First-principles data

Q: What does rVV10 give for ZnGeO2 [P4/nmm]?
A: The D_calc is 4.996 g/cm^3, the mean nearest-neighbour (NN) spacing is 2.042 Å, the a is 3.834 Å, the unit-cell parameter c is 7.690 Å and the average Zn-site bond length (4 nearest neighbors) is 2.004 Å.

Q: What does LDA give for Ti3AgS3 [P63/mmc]?
A: The D_calc is 4.649 g/cm^3, the mean nearest-neighbour (NN) spacing is 2.422 Å, the a is 8.010 Å, the unit-cell parameter c is 4.470 Å and the average Ti-site bond length (11 nearest neighbors) is 2.762 Å.

Q: What does PBE give for MgCdAl4O8 [F-43m] (-1.5% biaxial strain in the (001) plane)?
A: The D_calc is 4.329 g/cm^3, the mean nearest-neighbour (NN) spacing is 1.945 Å, the minimum distance from Cd to its nearest neighbors is 2.087 Å, the maximum distance from Cd to its first-shell neighbors is 2.087 Å and the (001) out-of-plane strain is 1.844 %.

Task: estimate the PBEsol result for HfV3Nb2N6 [P3m1].
Answer: D_calc 8.632 g/cm^3, mean nearest-neighbour (NN) spacing 2.116 Å, a 3.006 Å, unit-cell parameter c 14.77 Å and average V-site bond length (6 nearest neighbors) 2.072 Å

Experiment gives RbBi2 (Fd-3m) a = 9.601 Å (C15 Cu2Mg type).
Task: estimate the PBEsol result for C15 RbBi2.
Answer: D_calc 7.715 g/cm^3, mean nearest-neighbour (NN) spacing 3.565 Å, a 9.535 Å and average Rb-site bond length (16 nearest neighbors) 3.997 Å

Q: What does PBE give for WTaSb2 [P-6m2]?
A: The D_calc is 12.22 g/cm^3, the mean nearest-neighbour (NN) spacing is 2.769 Å, the a is 3.575 Å, the unit-cell parameter c is 7.469 Å and the average Ta-site bond length (6 nearest neighbors) is 2.813 Å.

When SnO2 (cassiterite, P42/mnm) is measured, the density is 6.99 g/cm³ (gem-quality mineral).
Q: What does PBEsol give for SnO2 [P42/nmc]?
A: The D_calc is 7.314 g/cm^3, the a is 3.559 Å and the unit-cell parameter c is 5.403 Å.

Q: What does PBEsol give for BaSr2Hf3O9 [P4/mmm]?
A: The D_calc is 7.895 g/cm^3, the mean nearest-neighbour (NN) spacing is 2.219 Å, the a is 4.113 Å, the unit-cell parameter c is 12.34 Å and the average Hf-site bond length (6 nearest neighbors) is 2.056 Å.